r²SCAN gives Mn in place of Si at the coincident-lattice interface between the Si-terminated (111) face of CoSi2 and the N-terminated (000-1) face of wurtzite AlN (substitutional on Si (1.0 Å from the interface plane, one solute per 1.10 nm²), 9:13 commensurate cells, misorientation 13.9°, AlN strains 0.7% and 0.7%) (remark: not checked against measurements; an idealized interface, with no sites tried inside the AlN) a solute binding energy relative to a substitutional site in bulk CoSi2, negative if bound of -1.00 eV.